Simulation summary

H|Ge1Si1|H at −3% strain with 6×10¹² holes per cm²
functional: LDA (rigid bands)
Stark shift ΔE<sub>g</sub>: 53 meV